- elementary step CoH(PF₃)* → Co(PF₃)* + H* at the Co/Si-terminated (100) surface of CoSi: rev-vdW-DF2 Co-H distance in the transition state (breaking bond) 2.88 Å, magnitude of the transition state's imaginary frequency (rigid slab) 441 cm-1, net Bader charge on the adsorbate in the transition state -0.55 e, zero-point correction to the forward barrier -0.05 eV